DFT results

K2AlInSb2 (Cm, No. 8), 1 + 1 superlattice by hybrid DFT (HSE06) => E_f -0.42 eV per atom
CuIrAl10 (Pmmm, No. 47), 1 + 1 superlattice by DFT (LDA) => E_f -0.20 eV per atom
Rh2AlGa (Fm-3m), 1 + 1 superlattice by hybrid DFT (HSE06) (remark: doubtful: it includes the strain energy of another functional's geometry) => E_f -1.14 eV per atom
TiAlB4 (P6/mmm, No. 191), 1 + 1 superlattice by AM05 => E_f -0.54 eV per atom